{"formula": "Ti2Ru3AgAl2", "sg": "P4/mmm, tetragonal", "xc": "r2SCAN meta-GGA", "volume per atom [Å^3/atom]": 14.5}
{"formula": "Au2InScSe3S", "sg": "P1", "xc": "r2SCAN meta-GGA", "volume per atom [Å^3/atom]": 24.8}